## Zn$_3$BeTe$_4$ (I$\bar{4}$2m, no. 121)
r2SCAN+rVV10 and r2SCAN results
frequency ω of the strongest infrared-active mode: 421 cm^-1
integrated IR intensity (strongest peak): 598 km/mol
total integrated IR intensity: 1601 km/mol
max. polar LO freq.: 448 cm^-1

## YCu$_3$(OH)$_6$Cl$_3$ (P$\bar{3}$m1, no. 164)
r2SCAN and HSE06 results
frequency ω of the strongest infrared-active mode: 3548 cm^-1
integrated IR intensity (strongest peak): 5218 km/mol
total integrated IR intensity: 11052 km/mol
max. polar LO freq.: 3599 cm^-1

## VIrGe (F$\bar{4}$3m, no. 216)
r²SCAN results
frequency ω of the strongest infrared-active mode: 235 cm^-1
integrated IR intensity (strongest peak): 2120 km/mol
total integrated IR intensity: 2145 km/mol
max. polar LO freq.: 290 cm^-1

## CaIn$_2$ZrO$_6$ (R3, no. 146)
r²SCAN results
frequency ω of the strongest infrared-active mode: 409 cm^-1
integrated IR intensity (strongest peak): 2646 km/mol
total integrated IR intensity: 8476 km/mol
max. polar LO freq.: 650 cm^-1

## C2H3CuN4 (P21/c)
r2SCAN+rVV10 and r2SCAN results
frequency ω of the strongest infrared-active mode: 814 cm^-1
integrated IR intensity (strongest peak): 250 km/mol
total integrated IR intensity: 2242 km/mol
max. polar LO freq.: 3562 cm^-1

## bixbyite La$_2$O$_3$
r²SCAN results
frequency ω of the strongest infrared-active mode: 279 cm^-1
integrated IR intensity (strongest peak): 1880 km/mol
total integrated IR intensity: 4591 km/mol
max. polar LO freq.: 538 cm^-1

## ErBi$_2$O$_4$Cl (P4/mmm, no. 123)
r²SCAN results
frequency ω of the strongest infrared-active mode: 277 cm^-1
integrated IR intensity (strongest peak): 4020 km/mol
total integrated IR intensity: 6679 km/mol
max. polar LO freq.: 558 cm^-1

## AgRhSnS$_4$ (Imma, no. 74)
r²SCAN results
frequency ω of the strongest infrared-active mode: 169 cm^-1
integrated IR intensity (strongest peak): 172 km/mol
total integrated IR intensity: 1070 km/mol
max. polar LO freq.: 381 cm^-1

## La$_2$SiO$_4$(CO$_3$) (P$\bar{1}$, no. 2)
r²SCAN results
frequency ω of the strongest infrared-active mode: 1436 cm^-1
integrated IR intensity (strongest peak): 1777 km/mol
total integrated IR intensity: 9930 km/mol
max. polar LO freq.: 1527 cm^-1

## BaAlRuO$_6$ (P312, no. 149)
r2SCAN and HSE06 results
frequency ω of the strongest infrared-active mode: 513 cm^-1
integrated IR intensity (strongest peak): 2519 km/mol
total integrated IR intensity: 7078 km/mol
max. polar LO freq.: 748 cm^-1

## Rb2TiSi6O15 (Cc)
r²SCAN results
frequency ω of the strongest infrared-active mode: 970 cm^-1
integrated IR intensity (strongest peak): 2668 km/mol
total integrated IR intensity: 21616 km/mol
max. polar LO freq.: 1238 cm^-1

## GaSiAsTe (P3m1)
r2SCAN+rVV10 and r2SCAN results
frequency ω of the strongest infrared-active mode: 340 cm^-1
integrated IR intensity (strongest peak): 188 km/mol
total integrated IR intensity: 380 km/mol
max. polar LO freq.: 437 cm^-1